Computed values

PBEsol predicts that Ca8Pd5AuZn2 [Fmm2] (Fmm2 ordering, 33% unlike pairs) has a DOS near E_F (about ±0.4 eV) of 0.452 states/eV per atom. SevenNet-l3i5 (machine-learned potential) gives Fe8Co4PbGe3 [P-43m] an arithmetic mean of the Voigt and Reuss shear moduli of 28.06 GPa, an isotropic Young's modulus in the Voigt–Reuss–Hill (VRH) scheme of 78.23 GPa, a stiffness matrix element C11 of 124.1 GPa, a stiffness matrix element C12 of 122.6 GPa, a stiffness matrix element C44 of 89.90 GPa and a Poisson's ratio from the Hill-averaged bulk and shear moduli of 0.394. PBEsol gives Fe2NiPt [P4/mmm] an E_form of -0.1 eV/atom. N12 predicts that cesium tetrafluoromanganate(II) (Cs2MnF4) [I4/mmm] has a stiffness matrix element C44 of 11.52 GPa, a largest single-site spin moment (m_max) of 4.526 Bohr magnetons, a Poisson's ratio from the Hill-averaged bulk and shear moduli of 0.294, a v_L (polycrystal) of 3.357 km s⁻¹, a v_t (polycrystal) of 1.814 km s⁻¹ and a Debye temperature Θ_D from the average sound velocity of 224.4 K. GFN1-xTB (tight binding) predicts that ordered PbS0.25Se0.25Te0.5 [P2/m] has an energy relative to the Cmmm ordering of -99.72 meV per atom. WC gives MnIrCoSn [F-43m] a DOS near E_F (about ±0.2 eV) of 0.269 states/eV per atom, a mean Fermi velocity ⟨v_F⟩ of 6.124 10⁵ m/s, a spin polarization around the Fermi energy of 90.47 % and a largest single-site spin moment (m_max) of 3.306 Bohr magnetons. r2SCAN predicts that Zr3NiGe2Si2 [Pmm2] has an E_form of -0.5 eV/atom. PET-OMAD-S (machine-learned potential) gives wurtzite-stannite copper cadmium germanium sulfide (ε_[001] = +0.8%, uniaxial) a strain energy per atom of 0.411 meV per atom and a σ (uniaxial, tension positive) of 0.865 GPa. r2SCAN predicts that Ga4AlN2As3 [R3m] (P = 10 GPa) has an atomic volume of 16 A^3/atom. vdW-DF-cx gives YGe3O6H3 [R3m] (on the lattice of ScGe3O6H3) an average electron effective mass of 0.81 m₀. r2SCAN+D3(BJ) gives ordered Mo0.75W0.25S2 [Imm2] (remark: doubtful) an average electron effective mass of 0.63 m₀. v2-sregTM gives CoPt2Cu2 [P-3m1] (same cell size and shape as CoNi2Cu2) a DOS near E_F (about ±0.2 eV) of 0.603 states/eV per atom, a spin polarization around the Fermi energy of -51.63 % and a largest single-site spin moment (m_max) of 1.665 Bohr magnetons. rVV10 gives dicopper telluride (Cu2Te) [P21/c] an arithmetic mean of the Voigt and Reuss shear moduli of 22.00 GPa, an isotropic Young's modulus in the Voigt–Reuss–Hill (VRH) scheme of 59.14 GPa, a structural energy difference relative to the C2/m form of 62.03 meV per atom, a Poisson's ratio from the Hill-averaged bulk and shear moduli of 0.344, a v_L (polycrystal) of 3.517 km s⁻¹ and a v_t (polycrystal) of 1.714 km s⁻¹. r2SCAN+rVV10 predicts that Sb4Se3 [R-3m] (same cell size and shape as Sb4S3) has an avg. NN distance r_NN of 2.825 Å and an average Se-site bond length (first coordination sphere) of 2.870 Å. r2SCAN gives Nb3TiB2Sn2 [P3m1] (same cell size and shape as Nb3TiC2Sn2) a compression modulus of 179 GPa. PBEsol gives Hf2Mn4Al3 [P-3m1] (spins alternating (11-20) planes) a net magnetic moment μ of 0.0 μ_B/atom. PBEsol gives Pb3CdS2Se2 [R-3m] an E_form of -0.5 eV/atom. PET-MAD-S 1.6 (machine-learned potential) gives ordered Mg0.8Zn0.2S [R-3m] an E_form of -1.5 eV/atom. PBEsol predicts that CsNaInBi [R3m] has a cell parameter a of 5.235 Å, a unit cell dimension c of 20.49 Å, a ρ_calc of 4.915 g cm⁻³ and an avg. NN distance r_NN of 3.325 Å. r2SCAN predicts that ordered In0.2Sc0.8N [I4/m] has an average electron effective mass of 0.52 m₀. MACE-MPA-0 (machine-learned potential) gives Ca4Zn2Al [R-3m] an atomic volume of 28 A^3/atom. r2SCAN gives NaIn2TiCl6 [R-3] a DOS near E_F (about ±0.2 eV) of 0.510 states/eV per atom, a spin polarization around the Fermi energy of 100 % and a largest single-site spin moment (m_max) of 0.905 Bohr magnetons. PET-MAD-S 1.6 (machine-learned potential) predicts that Ag8In [I4/mmm] has an arithmetic mean of the Voigt and Reuss shear moduli of 26.81 GPa, an isotropic Young's modulus in the Voigt–Reuss–Hill (VRH) scheme of 72.61 GPa, a stiffness matrix element C11 of 128.9 GPa, a stiffness matrix element C12 of 48.63 GPa, a stiffness matrix element C13 of 72.69 GPa and a stiffness matrix element C33 of 101.5 GPa. HSE06 predicts that AgCuSe [P63/mmc] has a calculated energy band gap of 0.0 eV. SCAN predicts that selenium disulphide (SeS2) [P63/mmc] (remark: doubtful: it includes the strain energy of another functional's geometry) has an E_form of 0.6 eV/atom. HSE06 gives HgB2GeO6 [R-3] (-0.75% isotropic strain within the (11-20) plane) a calculated energy band gap of 4.0 eV. MACE-MPA-0 (machine-learned potential) gives In2PbMgCl6 [R-3] a stiffness matrix element C44 of 9.69 GPa, a Poisson's ratio from the Hill-averaged bulk and shear moduli of 0.343, a v_L (polycrystal) of 2.959 km s⁻¹, a v_t (polycrystal) of 1.446 km s⁻¹ and a Debye temperature Θ_D from the average sound velocity of 155.1 K. PBEsol predicts that ordered In0.5Al0.5P0.75Sb0.25 [R3m] has an atomic volume of 25 A^3/atom. PBEsol gives ScTlF6 [R-3] (same cell size and shape as InTlF6) an average electron effective mass of 0.86 m₀. PET-OMAD-S (machine-learned potential) predicts that BaRh3Cd2 [P6/mmm] has an E_form of -0.1 eV/atom. r2SCAN gives TiNiAl3 [P3m1] a ρ_calc of 3.939 g cm⁻³, an avg. NN distance r_NN of 2.536 Å, a cell parameter a of 4.119 Å, a unit cell dimension c of 5.380 Å and an avg. NN distance at the Ni site (11 neighbors) of 2.630 Å. r2SCAN gives LuSnO [P4/nmm] a compression modulus of 83 GPa.